DFT (PBE) predicts that orthorhombic perovskite CaMnO<sub>3</sub>(100) (8.0 Å thick) (remark: not the ground state) has a mean distance to the nearest neighbour of 1.934 Å, a distance between the film's outermost nuclei of 7.298 Å and a shortest distance between two atoms of 1.724 Å.
DFT (PBEsol) predicts that ferroelectric orthorhombic HfO<sub>2</sub>(100) (10.4 Å thick) has an electron affinity of 3.00 eV. Measurements on HfO2 (phase not stated) find an electron affinity of 2.5 eV.
DFT (PBE) predicts that BeHg<sub>2</sub>Zn<sub>2</sub>Te<sub>5</sub>(11-20) (space group R3m, No. 160) (8.8 Å thick) has a mean distance to the nearest neighbour of 2.628 Å, a distance between the film's outermost nuclei of 7.785 Å and a shortest distance between two atoms of 2.391 Å.
HSE06+D3(BJ) gives K substituting for Sr in SrCeO3 (space group P3m1) (1 in 6) (remark: doubtful) a net spin moment of the cell of 1 μB.
r2SCAN meta-GGA gives D023 ZrAl<sub>3</sub>(100) (space group I4/mmm, No. 139) (8.0 Å thick) a density of states within about 0.2 eV of the Fermi level of 0.471 states/eV per atom.
PBE+D3(BJ) predicts that a nanosheet of 1T-HfSe<sub>2</sub> (thickness of 3 layers) has an ionization potential of 5.43 eV.
DFT (PBEsol) gives LuReNiAl (space group F-43m, No. 216) a volume of 15.4 Å³/atom.
DFT-LDA predicts that a nanosheet of ordered InSe<sub>0.5</sub>S<sub>0.5</sub> (space group C2/m, No. 12) (thickness of 2 layers) has an electron affinity of 4.33 eV.
PBEsol+D3 predicts that ordered BiSbSe<sub>1.5</sub>Te<sub>1.5</sub> (space group Pm, No. 6) has a volume of 29.7 Å³/atom.
MACE-MPA-0 (machine-learned potential) predicts that ordered Nb<sub>0.5</sub>Ta<sub>0.5</sub>C(110) (space group P4/mmm, No. 123) (4.4 Å thick) has a surface energy of 1.86 J/m2.
DFT (PBEsol) predicts that W<sub>3</sub>Ge<sub>2</sub>Si<sub>4</sub>(010) (space group Fmm2, No. 42) (6.9 Å thick) has a surface energy of 2.15 J/m2.
DFT (PBE) predicts that Li<sub>2</sub>ZnGe<sub>2</sub>O<sub>6</sub> (space group P2, No. 3) has a hole mass (harmonic mean over directions) of 4.015 m_e.
PET-OMAD-S (machine-learned potential) gives a neutral Y-on-Sc antisite in YSc2N3 (space group P-3m1) (24-atom cell, from the pure elements) a formation energy of 0.71 eV.
DFT (PBE) predicts that a nanosheet of MnGa<sub>2</sub>S<sub>4</sub> has a density of states within about 0.4 eV of the Fermi level of 0.310 states/eV per atom, a spin polarisation near the Fermi level of 12.54 % and a largest spin moment on one atom of 3.888 μB.
DFT-LDA gives MnNi2Ge2 (space group Cmcm) (remark: doubtful: a label or description may not fit the structure that was computed) a volume of 12.7 Å³/atom.
revPBE gives Ga<sub>3</sub>PAsSb (space group P3m1, No. 156) a theoretical gap between filled and empty levels of 0.000 eV.
HSE06@PBE predicts that Al<sub>3</sub>As<sub>2</sub>Bi(100) (space group I-4m2, No. 119) (10.4 Å thick) has a theoretical smallest direct gap of 1.361 eV.
PBE+D3(BJ) predicts that a nanosheet of BiNbC<sub>2</sub> (space group R3m, No. 160) (thickness of 2 layers) has a mean distance to the nearest neighbour of 2.120 Å, a height between the outermost atoms of 10.85 Å and a mean spacing of the layers of 7.178 Å.
PW91 predicts that ordered In<sub>0.5</sub>Ga<sub>1.5</sub>O<sub>3</sub> (space group R3, No. 146) has a volume of 10.8 Å³/atom.
DFT (PBE) predicts that tetragonal WSi2 (space group I4/mmm) has a density of states within about 0.4 eV of the Fermi level of 0.126 states/eV per atom.
PET-OMAD-S (machine-learned potential) predicts that Li3NbTe2S2 (space group Cmm2) has a bulk modulus of 10 GPa.
PBE+D3(BJ) gives SnGeSe4 (space group C2/m) a lattice constant a of 13.45 Å, a lattice constant b of 3.734 Å, a lattice constant c of 6.463 Å, a density of 5.884 g/cm³, a mean distance to the nearest neighbour of 2.610 Å and a β of the conventional cell of 118.1 °.
DFT (PBEsol) predicts that the (100) surface of Hg3S2Se (space group I-4m2) (8.4 Å film) has a mean distance to the nearest neighbour of 2.502 Å, a distance between the film's outermost nuclei of 6.801 Å and a shortest distance between two atoms of 2.465 Å.
r2SCAN meta-GGA gives beta-Sn3N4 (space group P63/m) (remark: doubtful: the gap is so narrow that the bands may be inverted) a hole mass (harmonic mean over directions) of 2.676 m_e.
DFT (PBEsol) predicts that a neutral Zr vacancy (4-fold site) in HfZr3O8 (space group P-42m) (24-atom cell, from the pure elements) has a formation energy of 16.50 eV.
LDA (VWN) predicts that Ta<sub>3</sub>Nb<sub>2</sub>WC<sub>6</sub> (space group P-62m, No. 189) has a density of states within about 0.4 eV of the Fermi level of 0.705 states/eV per atom.
DFT (PBE) predicts that a neutral vacancy on the O sublattice (site 6 of 8) in ordered MgIn<sub>0.5</sub>Al<sub>1.5</sub>O<sub>4</sub> (space group Cm, No. 8) (56-atom supercell, referenced to the pure elements) has a formation energy of 4.91 eV.
PBE+D3(BJ) gives neutral interstitial Sn in ordered Sn<sub>0.2</sub>Si<sub>0.8</sub>C (space group I-4m2, No. 119) (50-atom supercell, referenced to the pure elements) (remark: doubtful: it includes the strain energy of another functional's geometry) a formation energy of 9.71 eV.
DFT (PBEsol) gives a slab cut parallel to the (10-10) plane of Sr<sub>2</sub>MgH<sub>6</sub> (≈9-Å-thick layer with the outermost H substituted by Br, indices in the ordered crystal's lattice basis) an electron affinity of 2.46 eV.
r2SCAN meta-GGA gives a nanosheet of Sb<sub>4</sub>PTe<sub>5</sub> (far configuration) (remark: doubtful) a work function of 5.26 eV.
DFT (PBEsol) predicts that FeF<sub>2</sub> (space group P4<sub>2</sub>/mnm, No. 136) (remark: not the ground state) has a density of states within about 0.2 eV of the Fermi level of 0.479 states/eV per atom, a spin polarisation near the Fermi level of -100 % and a largest spin moment on one atom of 3.414 μB. Experimentally, FeF2 (P42/mnm) has an ordered moment of 4 μB (for Fe, 23 K).
MACE-MPA-0 (machine-learned potential) predicts that HfThSi<sub>2</sub>O<sub>8</sub> (space group I-4m2, No. 119) has a shear modulus (Hill average) of 67.85 GPa, a Young's modulus (Hill average) of 180.0 GPa, a highest zone-centre vibration of the computed cell of 947.4 cm⁻¹, an energy of mixing from ThSiO4 and HfSiO4 in the I41/amd structure of 60.58 meV/atom, a Poisson's ratio (Hill average) of 0.326 and a longitudinal speed of sound in a polycrystal of 6.290 km/s.